First-principles data

crystal	symmetry	case	functional	remark	surface energy per unit area [J/m2]
TlSe-type In0.5Ga0.5Te	I4/mcm	(100)-oriented surface, film 16.5 angstroms in thickness	DFT (PBEsol)	-	0.21
Ni5Ge	C2/m	(100) surface, 11.0 Å film	PET-OMat-S (machine-learned potential)	-	2.22
Ag3 In1	Pmmn	(100)-oriented surface, film 4.7 angstroms in thickness	r2SCAN meta-GGA	-	0.74
As1 B3 N2	I-4m2	(100)-oriented surface, film 4.2 angstroms in thickness	PET-MAD-S 1.6+D3(BJ) (machine-learned potential)	-	1.23
K2 Ni1 O2	I4/mmm	(110)-oriented surface, film 5.5 angstroms in thickness	HISS	doubtful: it includes the strain energy of another functional's geometry	0.20
ordered AgTe0.5SSe0.5	Cmc21	(010)-oriented surface, film 12.6 angstroms in thickness	optB88-vdW	doubtful: it includes the strain energy of another functional's geometry	0.18
Co2 Ni1 Se4	C2/m	(010)-oriented surface, film 8.9 angstroms in thickness	PET-OMat-S (machine-learned potential)	-	0.53
Y4SiAs2Se	I-4m2	(100) surface, 11.5 Å film	HSE06 hybrid DFT	doubtful: it includes the strain energy of another functional's geometry	0.71
Ag1 La2 Mg4 Pt1	Amm2	(010)-oriented surface, film 11.0 angstroms in thickness	HSE06 hybrid DFT	doubtful: it includes the strain energy of another functional's geometry	0.96
Fe1 Sb1 Te1	P21/c	(001)-oriented surface, film 5.9 angstroms in thickness	PET-OMat-S (machine-learned potential)	-	0.49
orthorhombic bismuth manganite	-	(001)-oriented surface, film 8.1 angstroms in thickness	DFT (PBEsol)	-	0.73
Cd3 S2 Te1	P63mc	(10-10)-oriented surface, film 11.1 angstroms in thickness	DFT-LDA	doubtful: it includes the strain energy of another functional's geometry	0.32
Ni2 Pd1 Sc3	P4/mmm	(110)-oriented surface, film 8.9 angstroms in thickness	r2SCAN+rVV10	-	1.56
B2 Ba1 Ir1 Rh1	I-4m2	(100)-oriented surface, film 3.9 angstroms in thickness	MS-B86bl	doubtful: it includes the strain energy of another functional's geometry	1.47
Nb1 Si1 Ta1	Fmmm	(110)-oriented surface, film 8.8 angstroms in thickness	HSE06 hybrid DFT	doubtful: it includes the strain energy of another functional's geometry	2.65
ScSnTe	P4/nmm	(100) surface, 10.1 Å film	PET-MAD-S 1.6 (machine-learned potential)	-	0.84